First-principles data

With r²SCAN+rVV10, we obtain for a rearranged form of α-cristobalite SiO2(101) with NH2, after replacing 2.5 NH2 per nm² by Cl (1.63 nm² cell) (remark: the surface is metastable, as it has a lower form) a N_broken (back bonds, per cell) of 0.0.
Calculations on a surface Ta atom (bonded to 5 N, and to 2 C of the adsorbate; 0.6 Å below the adsorbate-free surface's top heavy atom) beside intact adsorbed aniline on distorted cubic TaN(100) without adsorbates (coverage 0.65 per nm²) with PBEsol ΔSCF on r²SCAN+rVV10 geometries (remark: its lab check passed, but had no case like this; the thin slab distorts; the surface is metastable, as it has a lower form; the slab is probably too thin, so it may be 0.4 eV off; its calibration, in a metal, may not carry over) yield a Ta 4f7/2 binding energy (referenced to the Fermi level, calibrated to one measured line) of 23.64 eV.